Computed values

trigonal Br6 Ca1 Rb1 Sb1 (P312) / HISS+SOC / lowest zone-center optical phonon frequency (negative if imaginary) 23.45 cm⁻¹
hexagonal Br1 F2 Rb1 (P6₃/mmc) / SevenNet-0 (machine-learned potential) / formation enthalpy -1.8 eV/atom